{"formula": "beta-Si3N4", "case": "O_N–Si_N, charge -1, spin 1/2, on the N site with 3 Si at a mean 1.74 Å and the N site with 3 Si at a mean 1.74 Å, about C1 symmetry, nucleus: N with 3 Si at 1.72 to 1.78 Å, 1.78 Å from the atom with the most spin", "xc": "PBEsol on HSE06 geometries", "isotropic ¹⁴N hyperfine coupling a [MHz]": 13.9, "axial ¹⁴N hyperfine coupling b (A∥ = a + 2b) [MHz]": 1.74, "quadrupole coupling eQVzz/h of ¹⁴N [MHz]": -2.04, "net spin on the atom (in its Voronoi cell) [electrons]": 0.041}
{"formula": "c-BN", "case": "Mg_B–Si_B, charge +1, spin 1/2, about Cs symmetry, nucleus: N with 4 B at 1.56 to 1.57 Å, 2.31 Å from the atom with the most spin, mean of 2 alike", "xc": "HSE06", "isotropic ¹⁴N hyperfine coupling a [MHz]": 5.85, "axial ¹⁴N hyperfine coupling b (A∥ = a + 2b) [MHz]": 4.95, "quadrupole coupling eQVzz/h of ¹⁴N [MHz]": 0.62, "field-gradient asymmetry η": 0.05, "net spin on the atom (in its Voronoi cell) [electrons]": 0.076, "net s spin on the atom (in its PAW sphere) [electrons]": 0.003}
{"formula": "AlN", "case": "O_N–Zn_Al, charge +1, spin 1/2, about Cs symmetry, nucleus: N with 4 Al at 1.89 Å, 2.95 Å from the atom with the most spin, mean of 2 alike", "xc": "PBEsol on HSE06 geometries", "isotropic ¹⁴N hyperfine coupling a [MHz]": 1.16, "axial ¹⁴N hyperfine coupling b (A∥ = a + 2b) [MHz]": 2.29, "quadrupole coupling eQVzz/h of ¹⁴N [MHz]": 0.31, "net spin on the atom (in its Voronoi cell) [electrons]": 0.044}
{"formula": "GaN", "case": "P_N–N_i, charge 0, spin 1/2, about Cs symmetry, nucleus: N with 1 P at 1.61 Å and 3 Ga at 1.89 to 2.18 Å, part of the defect, 1.61 Å from the atom with the most spin", "xc": "DD-PBE0 on HSE06 geometries", "isotropic ¹⁴N hyperfine coupling a [MHz]": 5.43, "axial ¹⁴N hyperfine coupling b (A∥ = a + 2b) [MHz]": 8.70, "quadrupole coupling eQVzz/h of ¹⁴N [MHz]": -2.68, "net spin on the atom (in its Voronoi cell) [electrons]": 0.141}